DFT (r2SCAN) predicts that dissolved Pt in TiSi (Pnma) (rich limits set by the pure elements or spontaneous vacancies, ignoring other compounds) (remark: this method missed its lab check; this route is in doubt) has a Q (V_Si mechanism, equilibrium, Ti-rich, from the most stable site) of 4.12 eV and an equilibrium E_a for Si-vacancy-assisted diffusion from the ground-state site, Si-rich of 5.73 eV.

r²SCAN molecular dynamics gives one impact of a neutral 25 eV Kr atom on bare Cu(111) slab (incident along the normal, on a line that passes 0.71 Å from Cu at the top and 1.90 Å from Cu at the top, slab at 0 K) (remark: one trajectory, not a mean) an E_kin of the remaining atoms at the final time step (433 fs) of 5.19 eV, an end-of-run PE gain (after 433 fs) of 6.37 eV and an energy transferred to the surrounding solid, modelled by damping, over the full 433 fs trajectory of 11.79 eV.

r²SCAN on r²SCAN+rVV10 geometries predicts that a free-standing (101) film of 6 cation layers cut from tetragonal (P42/nmc) Hf0.5Zr0.5O2 (indexed on a 3.6 × 3.6 × 5.2 Å cell, Hf and Zr in alternate planes, bare, doped with 1 Ce for Hf per 45 Å² cell, dopants in the second cation layer) (remark: not checked against measurements) has an incorporation energy per Ce dopant from fluorite-structure CeO2, with monoclinic HfO2 as by-product of 0.316 eV per Ce and a doping-induced shift of the dopant-side vacuum level relative to the far-side vacuum level of -0.03 eV.

DD-PBE0 on HSE06 geometries gives Ag on Zr's site in monoclinic ZrO2 (P21/c) (charge +2, spin 1/2, about C1 symmetry, nucleus: Zr with 7 O at 2.03 to 2.28 Å, 2.17 Å from the atom with the most spin) (remark: a lower, rearranged state exists) an e²qQ/h (⁹¹Zr) of -22.1 MHz and an atomic spin population (Voronoi partitioning) of -0.013 electrons.

r²SCAN+rVV10 predicts that the SnSSe-on-HfSe2 bilayer, AbC AbC stacked, with the SnSSe layer ordered S-Sn-Se upward (sites lettered from the bottom, anions in capitals, strained to a common lattice) (remark: not checked against measurements) has a valence band edge E_v at the zone centre relative to the vacuum above the top surface of -5.668 eV, a layer-resolved VBM weight (layer 1, numbered bottom to top) of 100 %, a layer-resolved VBM weight (layer 2, numbered bottom to top) of 0.00 %, a M-point conduction-band minimum (CBM) measured from the upper-surface vacuum level of -5.101 eV, a contribution of layer 1 from the bottom to the conduction band minimum of 14 % and a contribution of layer 2 from the bottom to the conduction band minimum of 86 %.

hybrid DFT (HSE06) predicts that N on O's site next to a vacancy of In in bixbyite In2O3 (Ia-3) (on the In site with 6 O neighbours at a mean 2.19 Å, net spin 0 μB at charge +2 and 1 μB at charge +1) (remark: it has rearranged away from the named sites; one charge is never the lowest (negative U); such values missed their lab check) has a reorganisation energy λ for q = +2, starting at the q = +1 equilibrium geometry of 1.52 eV, an electron–phonon coupling strength (Huang–Rhys factor) in charge state +2, from the geometry of charge state +1 of 41, a ħΩ (charge +2, +2/+1 configuration coordinate) of 34 meV and a ħΩ (charge +1, +2/+1 configuration coordinate) of 37 meV.

HSE06 + one-dimensional multiphonon theory gives a fluorine dopant on an oxygen site in theta-aluminium oxide (on the O site with 3 Al neighbours at a mean 1.79 Å, net spin 1 μB at charge 0 and 0 μB at charge -1, in a metastable form at charge -1) (remark: one charge is never the lowest (negative U); such values missed their lab check badly, and real capture can be far faster) a direct NMP electron capture cross section, 300 K, charge state 0 of 1.6e-15 cm², a direct NMP electron capture cross section, 150 K, charge state 0 of 4.3e-16 cm², a direct NMP electron capture cross section, 450 K, charge state 0 of 3.8e-15 cm², a direct multiphonon electron capture coefficient at room temperature for the defect in charge state 0 of 3e-08 cm³/s and an activation energy of the electron capture cross-section near 300 K, charge state 0 of 0.06 eV.

r²SCAN+rVV10 predicts that a gain peak (mostly the O-H stretch of hydrogen-bonded OH bonded to Si; the 3rd highest in wavenumber of 3 such) in the infrared difference spectrum (after less before, reacting groups only, field normal to the surface, 20 cm-1 line width) of the step O-H* + Si(nPr)(OMe)3 → O-Si(OMe)3* + C3H8 on α-cristobalite SiO2(101) with a single-silanol density of 4.9 nm⁻² (1.6 nm² cell) (remark: such values missed their lab check in r2SCAN+rVV10; the product may have lower forms) has a vibrational frequency in the harmonic approximation of 3337 cm⁻¹.